Cu$_3$O$_6$Pd in P2/m, no. 10; HSE06; calculated bandgap energy 0.65 eV
F$_{19}$Fe$_3$Sr$_5$ in Cc, no. 9; r2SCAN+U; energy above hull (E$_{hull}$) 10 meV atom⁻¹; density ρ 4.29 g/cm³
Ac$_6$CrS$_{14}$Si$_2$ in P1, no. 1; r2SCAN+rVV10; average Cr Bader charge 1.18 e; average Ac Bader charge 2.10 e; average Si Bader charge 2.71 e; average S Bader charge -1.37 e
YMnCl6 in C2; r2SCAN+U+rVV10; m$_e$* at 6° from [101] 2.2 m₀; m$_e$*[010] 3.5 m₀; m$_e$* at 4° from [10−1] 4.8 m₀